ωB97X-D3(BJ) run on the transition state of the gas-phase silylation Cu(hfac)(cod) + SiH4 → Cu(SiH3)(cod) + Hhfac, singlet path; Hhfac: hexafluoroacetylacetone (enol), cod: 1,5-cyclooctadiene, hfac: hexafluoroacetylacetonate finished: Cu-O distance (breaking bond) = 2.09 Å, Cu-O Mayer bond order (breaking bond) = 0.36, H-Si distance (breaking bond) = 1.98 Å, H-Si Mayer bond order (breaking bond) = 0.21, Cu-Si distance (forming bond) = 2.34 Å, Cu-Si Mayer bond order (forming bond) = 0.81